Simulation summary

crystal	symmetry	method	remark	result
Ba4B11O20F	Cmc21	r²SCAN+rVV10	-	enthalpy of formation -2.94 eV per atom
monoclinic CuO	C2/c	PBE	the same as without the splitting, since it is a metal in PBE	highest Γ-point phonon frequency including LO-TO splitting 518 1/cm